{"formula": "cubic yttria", "sg": "Ia-3", "case": "Al incorporated on the Y sublattice adjacent to Zr incorporated on the Y sublattice, charge 0, spin 1/2, on the Y site with 6 O at a mean 2.28 Å and the Y site with 6 O at a mean 2.28 Å, about C1 symmetry, nucleus: Y with 6 O at 2.24 to 2.39 Å, 3.84 Å from the atom with the most spin", "xc": "DFT-HSE06", "remark": "hardly checked against measurements for such a metal; the orbital term is left out, and may be large; the isotropic part lacks core polarization", "smallest-magnitude principal value of the ⁸⁹Y hyperfine tensor [MHz]": -15.4, "intermediate-magnitude principal value of the ⁸⁹Y hyperfine tensor [MHz]": -16.4, "⁸⁹Y HFC principal value (largest in magnitude) [MHz]": -22.7}